| Formula | Symmetry | Method | Result |
|---|---|---|---|
| HfO2: monoclinic HfO2 with 1 C and 2 F added, structure 7cd82e | - | DFT-r2SCAN | energy from the start -0.69 eV |
| Al₂SSe | P2/m | r²SCAN+D4 | volume 24 Å³/atom |